Simulation summary

Compound  System  Theory  Remark  (+/−) thermodynamic transition level below the conduction band edge [eV]
chlorine substituting for oxygen in amorphous InGaZnO4 with a low density of 5.53 g/cm³  at an O site originally bonded to Ga at 1.86 Å, Zn at 1.96 Å, In at 2.11 Å  HSE06 hybrid DFT  a learned potential made the glass; not checked against measurements; one site in one model  -0.24